First-principles data

hybrid DFT (HSE06) gives Cs2Mn2CrSe4 (Ibam) a maximum local magnetic moment of 4.32 μB, a magnetization of 0.00 T and an energy by which FM order is favored over the best competing order of -151 meV per magnetic atom.

r2SCAN+U predicts that NaNiFeO3 (P21/m) has an E_form of -1.6 eV per atom.